HgCdS2 [No. 33], (1 0 0)-oriented surface, 14.3 Å film; DFT (LDA); ionization potential (IP): 5.94 eV
RhIrHf2As2 [No. 115]; DFT (PBEsol); G_Hill: 61.75 GPa; Hill Young's modulus EH: 165.4 GPa; ΔE_mix vs. F-43m HfRhAs and F-43m HfIrAs: 0.837 meV/atom; Poisson's ratio νH in the Hill approximation: 0.339; polycrystalline longitudinal sound velocity: 4.578 km/s; transverse sound velocity vt of the polycrystalline aggregate: 2.257 km/s
HgCaO2 [No. 194], (11-20)-oriented surface, 5.3 Å film; r2SCAN+D3(BJ)-ATM; E_vac − E_CBM: 2.11 eV
Ga4Al3P3Sb4 [Cm], Ge substituting for P (site 1 of 3), 1 in 9; hybrid DFT (HSE06); theoretical widest DOS gap near the Fermi level EF: 0.300 eV; theoretical occupied-unoccupied gap: 0.000 eV
Pt2Ni3Co3Fe6 [No. 38]; SevenNet-0 (machine-learned potential) (remark: doubtful: it relaxed to a cell whose proportions differ from the given one's by over 8%); ΔHf: -0.02 eV/atom
L12-ordered Pt3Co, point defect Cd_Pt, 1 in 24; DFT (r2SCAN) (remark: doubtful: it includes the strain energy of another functional's geometry); ΔE_sub: 0.24 eV
NiIrSr2 [No. 160], point defect Sr_i⁰, 28-atom cell; HSE12s; density of electronic states g(E) within roughly 0.4 eV on either side of the Fermi level: 0.565 states/eV per atom
D019 Ir3W, point defect Fe_W, 1 in 6; GAM (remark: doubtful: it includes the strain energy of another functional's geometry); ΔE_sub: 0.60 eV
AlGa5N5As [No. 143]; PET-OMat-S (machine-learned potential); G_Hill: 85.10 GPa; Hill Young's modulus EH: 212.1 GPa; elastic stiffness coefficient c11: 260.6 GPa; elastic stiffness coefficient c12: 84.72 GPa; elastic stiffness coefficient c13: 67.92 GPa; elastic stiffness coefficient c33: 289.3 GPa
TiHf5C6 [No. 123], point defect Zr_Hf (site 3 of 3), 1 in 20; DFT (LDA); density of electronic states g(E) within roughly 0.4 eV on either side of the Fermi level: 0.153 states/eV per atom
Ga8N7P [No. 8], point defect V_N⁰ (site 1 of 5), 32-atom cell; DFT (PBEsol); theoretical widest DOS gap near the Fermi level EF: 0.310 eV; theoretical occupied-unoccupied gap: 0.000 eV
B19 AuTi, (1 0 0)-oriented surface, 4.6 Å film; HSE12s (remark: doubtful: the cells may be in different spin or electronic states, so their differences needn't come from the stated change); net magnetic moment μ: 0.98 μ_B/atom
Al4Cu5Ni [No. 156], point defect Sn_Al (site 1 of 4), 25% Sn; HSE12s (remark: doubtful: the cells may be in different spin or electronic states, so their differences needn't come from the stated change); density of electronic states g(E) within roughly 0.4 eV on either side of the Fermi level: 0.279 states/eV per atom
CdCa2I6 [No. 162], nanosheet, 4 layers; r2SCAN+rVV10; ionization potential (IP): 6.84 eV
Cr2V3 [No. 139], (0 0 1)-oriented surface, 7.3 Å film; DFT (r2SCAN); WF: 3.96 eV
Ni5CoFe2 [No. 65]; MEAM (force field); transverse sound velocity vt of the polycrystalline aggregate: 3.281 km/s; θD from the mean sound velocity: 486.6 K
Sn3S4Se2 [C2/m], sheet, 2 layers; DFT (LDA); E_vac − E_CBM: 5.47 eV
NiRh3 [No. 47]; DFT (r2SCAN); B0: 268 GPa
SnSi3C2Ge2 [No. 42], (1 1 0)-oriented surface, 4.9 Å film; DFT (r2SCAN); E_vac − E_CBM: 4.08 eV
Al2Y6O [No. 225]; hybrid DFT (HSE06); theoretical VBM–CBM gap: 0.00 eV
InRhGd4 [No. 216], point defect Ga_In, 1 in 4; DFT (r2SCAN); ΔE_sub: 0.18 eV
RhPdCaGe2 [No. 119], point defect Ca_i⁰, 25-atom cell, from the pure elements; DFT (PBEsol); defect formation energy: 3.74 eV
AlMo6Ti2 [No. 12]; EAM (force field) (remark: without LO-TO splitting); top zone-centre optical mode: 319 cm-1
Sr2SnO4 [P42/ncm], K substituting for Sr, 1 in 8; hybrid DFT (HSE06); ΔE_sub: 5.34 eV